First-principles data

ZnAl6SiN8 (space group Pm), neutral Al vacancy (site 1 of 4), 32-atom cell by PBE => net spin magnetization integrated over the cell 3 Bohr magnetons, maximum spin magnetic moment on a single atom 0.531 Bohr magnetons